Simulation summary

formula; case; functional; remark; E − E(F on surface) [eV]
subsurface F_i in CoSi2(111) (Si termination); F coverage 10.1 atoms/nm² (5 per cell), most weakly bound atom at its most stable subsurface site within 2.58 Å of the surface, the rest staying adsorbed; rev-vdW-DF2; "this method missed its lab check on pure metals; the thin clean slab is slightly more stable with its upper planes slid; a whole plane shifted sideways, so it may depend on the slab's size; metastable, as a structure with a displaced host atom lies lower"; 3.42
atomic fluorine occupying a subsurface interstice of nickel/silicon-terminated NiSi(111); axes b < a < c, the most weakly bound atom of an adsorbed layer of 10.4 F atoms/nm² (8 per cell), with the others left on the surface, most stable site up to 2.15 Å deep; rev-vdW-DF2; "this method missed its lab check on pure metals; metastable, as a structure with another adatom moved lies lower; reference state: metastable, as a structure with a displaced host atom lies lower"; 3.11
subsurface interstitial F under the Al/Ni-terminated NiAl(110) surface; 1.4 F atoms/nm², most stable site up to 2.15 Å deep; RPBE on rescaled rev-vdW-DF2 geometries; "the same calculation in rev-vdW-DF2 missed its lab check on pure metals; reference state: has an imaginary mode, so a lower structure may lie near"; 3.48
atomic fluorine occupying a subsurface interstice of aluminum/scandium-terminated Al3Sc(111); F adlayer at 4.6 at./nm² (4 at./cell), most weakly held atom buried at its energetically preferred site 2.15–4.3 Å down, rest of the layer still on the surface; r2SCAN+rVV10 on rescaled rev-vdW-DF2 geometries; the same calculation in rev-vdW-DF2 missed its lab check on pure metals; 2.46
interstitial F in the subsurface of Al-terminated θ-CuAl2(001); F coverage 5.5 atoms/nm² (4 per cell), most weakly bound atom at its most stable subsurface site within 2.15 Å of the surface, the rest staying adsorbed; BEEF-vdW on rescaled rev-vdW-DF2 geometries; the same calculation in rev-vdW-DF2 missed its lab check on pure metals; 1.42
subsurface interstitial F under the Cu(111) surface; the most weakly bound atom of an adsorbed layer of 9.9 F atoms/nm² (5 per cell), with the others left on the surface, most stable site 2.15 to 4.3 Å deep; rev-vdW-DF2; "this method missed its lab check on pure metals; a host atom moved far off its site; metastable, as a structure with a displaced host atom lies lower"; 2.19
interstitial F in the Mo(110) subsurface; F adlayer at 5.3 at./nm² (3 at./cell), most weakly held atom buried at its energetically preferred site 2.15–4.3 Å down, rest of the layer still on the surface; RPBE on rescaled rev-vdW-DF2 geometries; the same calculation in rev-vdW-DF2 missed its lab check on pure metals; 5.27
interstitial F in the Ir(111) subsurface; F adlayer at 10.3 at./nm² (6 at./cell), most weakly held atom buried at its energetically preferred site 2.15–4.3 Å down, rest of the layer still on the surface; BEEF-vdW on rescaled rev-vdW-DF2 geometries; the same calculation in rev-vdW-DF2 missed its lab check on pure metals; 6.02
subsurface interstitial F under the Si-terminated C54-TiSi2(111) surface; axes a < b < c, the most weakly bound atom of an adsorbed layer of 4.4 F atoms/nm² (3 per cell), with the others left on the surface, most stable site 2.15 to 4.3 Å deep; RPBE on rescaled rev-vdW-DF2 geometries; "the same calculation in rev-vdW-DF2 missed its lab check on pure metals; the clean surface is partly reconstructed; reference state: metastable, as a structure with another adatom moved lies lower"; 3.17